Computed values

Within DFT-r2SCAN, a neutral Al-on-Ag antisite (site 2 of 2) in Ag3ZnAl6 [P-3m1] (40-atom cell, from the pure elements) is found to have a formation energy of 0.49 eV. Neutral V(P) in filled skutterudite ThFe4P12 (calculated in a cell of 34 atoms) was studied in r²SCANh, where its calculated widest gap near the Fermi level equals 0.664 eV, its calculated gap between filled and empty levels equals 0.664 eV, its net spin moment of the cell equals 1 μB and its largest spin moment on one atom equals 0.352 μB. Within DFT-PBEsol, Si(P) (next to 1 La, 2 Sc and 3 Y) in LaY2ScP4 (lanthanum yttrium scandium phosphide) [P2/m] (substituted fraction x = 1/16) is found to have a substitution energy of 2.40 eV. Within DFT-r2SCAN, Ca substituting for La in La2Ru2CGe2 [C2/m] (1 in 8) is found to have a substitution energy of 0.71 eV. Within DFT-HSE06, the (110) surface of Pb3Se2Te [P2/m] (11.4 Å film) is found to have an ionization potential of 4.97 eV. The (110) surface of MnP-type PdSi [Pnma] (7.3 Å film) was studied in DFT-PBEsol, where its surface energy equals 1.59 J/m2. The (100) face of CrNi4 intermetallic [I4/m] (thickness t = 8.3 Å) was studied in optB88-vdW (remark: doubtful), where its density of states within about 0.2 eV of the Fermi level equals 1.354 states/eV per atom. A two-dimensional (2D) nanosheet of GaAlSe3 (gallium aluminum selenide) [C2/m] (2-layer-thick film) was studied in vdW-DF-C09, where its calculated band gap equals 1.53 eV. B(Ge) in stannite Cu2CoGeS4 (substituted fraction x = 1/4) was studied in PBEsol+DMFT (remark: not the ground state), where its largest lasting moment of a d shell in the paramagnet equals 2.841 μB and its largest instantaneous moment of a d shell equals 2.901 μB. Within DFT-PBEsol, neutral Sr(i) in Sr2AuZn3 intermetallic [Fmmm] (calculated in a cell of 36 atoms) is found to have a density of states within about 0.4 eV of the Fermi level of 0.620 states/eV per atom. W4Ir4MnCo7 intermetallic [Cm] (near configuration) was studied in DFT-r2SCAN (remark: doubtful: the reference from which the result counts may be unsound), where its interaction energy of the pair (negative for attraction) equals 0.194 eV. Bi(S) (site 1 of 2) in SnHgS2 (tin mercury sulfide) [P3m1] (substituted fraction x = 1/18) was studied in r²SCAN+rVV10 (remark: doubtful), where its net spin moment of the cell equals 0.500 μB and its largest spin moment on one atom equals 0.145 μB. a (110)-oriented CoPS surface [P21/c] (thickness t = 11.3 Å) was studied in vdW-DF3-opt1 (remark: doubtful: it includes the strain energy of another functional's geometry), where its surface energy equals 1.99 J/m2. ZrCuGa intermetallic [Pnma] was studied in r²SCAN+rVV10, where its volume equals 16.2 Å³/atom. Within HSE03+SOC, the (100) face of MgPt2Al intermetallic [I4/mmm] (thickness t = 4.1 Å) is found to have a work function of 4.17 eV. The (010) face of Ta5Pt intermetallic [Cmmm] (thickness t = 20.2 Å) was studied in DFT-r2SCAN, where its surface energy equals 3.07 J/m2. Ga substituting for Fe (next to 8 Fe) in Fe3Al [Fm-3m] (16.7% Ga) was studied in LAK (remark: doubtful: the cells may differ in a second way, such as a distortion that only some of them made, so their differences needn't come from the stated change), where its density of states within about 0.4 eV of the Fermi level equals 0.497 states/eV per atom, its spin polarisation near the Fermi level equals -46.00 %, its net spin moment of the cell equals 12.99 μB and its largest spin moment on one atom equals 2.874 μB. Within DFT-PBEsol, a (11-20)-oriented LiNbO3-type LiUO3 surface (thickness t = 10.8 Å) is found to have a magnetic moment of 0.20 μB/atom. a (100)-oriented ordered Hg0.2Zn0.8Te surface [I-4m2] (thickness t = 6.5 Å) was studied in WC (remark: doubtful: it includes the strain energy of another functional's geometry), where its surface energy equals 0.38 J/m2. N substituting for O in CaCuO2 [P4/mmm] (1 in 16) was studied in r²SCAN+D4, where its substitution energy equals 4.61 eV. Within rev-vdW-DF2, Zr2Sn2SSe7 [P3m1] is found to have an elastic constant C13 of 12.10 GPa, an elastic constant C33 of 33.92 GPa, an elastic constant C44 of 10.44 GPa and a Poisson's ratio (Hill average) of 0.237. Ti13Ni2 intermetallic [P-1] was studied in r²SCAN+rVV10, where its density of states within about 0.4 eV of the Fermi level equals 1.165 states/eV per atom. MoNiAu2 intermetallic [P4mm] was studied in PET-OMat-S (machine-learned potential), where its shear modulus (Hill average) equals 39.54 GPa, its Young's modulus (Hill average) equals 109.9 GPa, its elastic constant C11 equals 266.4 GPa, its elastic constant C12 equals 115.2 GPa, its elastic constant C13 equals 137.8 GPa and its elastic constant C33 equals 189.1 GPa. Within DFT-HSE06, Pt(Pd) in Heusler ScPd2In (substituted fraction x = 1/16) is found to have a density of states within about 0.4 eV of the Fermi level of 0.397 states/eV per atom. Neutral V(Zn) in Cd3ZnSTe3 [Amm2] (calculated in a cell of 32 atoms) was studied in DFT-r2SCAN, where its calculated widest gap near the Fermi level equals 1.101 eV and its calculated gap between filled and empty levels equals 0.000 eV. BaPd6Ge4 (barium palladium germanide) [P-6m2] was studied in DFT-HSE06, where its density of states within about 0.4 eV of the Fermi level equals 0.346 states/eV per atom. A (001) surface slab of LaAuIn intermetallic (slab thickness of about 12 Å, surface indexed in the ordered cell) was studied in DFT-HSE06, where its calculated band gap equals 0.00 eV. a (001)-oriented scheelite-type CaMoO4 surface (thickness t = 5.7 Å) was studied in DFT-PBEsol, where its ionization potential equals 7.34 eV. Within DFT-PBEsol, Pt4NiGa [Cmmm] is found to have a density of states within about 0.2 eV of the Fermi level of 0.905 states/eV per atom, a spin polarisation near the Fermi level of -14.87 % and a largest spin moment on one atom of 0.366 μB. The (100) surface of InAl4Sb5 [I-4] (9.8 Å film) was studied in PET-OMat-S (machine-learned potential), where its surface energy equals 0.73 J/m2. Ag(Rh) (next to 6 Lu and 3 Sn) in LuRhSn intermetallic [P31m] (substituted fraction x = 1/9) was studied in DFT-PBEsol, where its density of states within about 0.4 eV of the Fermi level equals 0.478 states/eV per atom. Within DFT (LDA), a two-dimensional (2D) nanosheet of ZrSe2I2 [C2/m] (4-layer-thick film) is found to have an electron affinity of 4.72 eV.